{"formula": "Mg₃OSe₂", "sg": "Immm, No. 71", "xc": "DFT (LDA)", "remark": "doubtful: it includes the strain energy of another functional's geometry", "E_form [eV per atom]": -1.61}